Simulation summary

Co2Cu2La5 (Ima2); DFT-r2SCAN; best other order less best altermagnet 0.6 meV per magnetic atom
Ca2CrNbO6 (P21/c); r²SCAN+U; best other order less best altermagnet 0.2 meV per magnetic atom
Al5Co2Y3 (P4/mbm); DFT-r2SCAN; best other order less best altermagnet 8.2 meV per magnetic atom
HfWCr (Imma); DFT-r2SCAN; best other order less best altermagnet 0.8 meV per magnetic atom